DFT-PBEsol run on single Cu adatom on the Ru_0.75Mn_0.25 top layer of Ru(0001) (remark: the added element's arrangement is assumed) finished: minimum adatom–Ru distance in the ground-state adsorption geometry = 2.49 Å, adatom z coordinate at its ground-state site, with the clean surface's topmost atom at z = 0 = 1.90 Å, q_Bader at the most stable adsorption site = 0.04 e, abs(μ_spin) on the adatom (Hirshfeld, lowest site) = 0.04 Bohr magnetons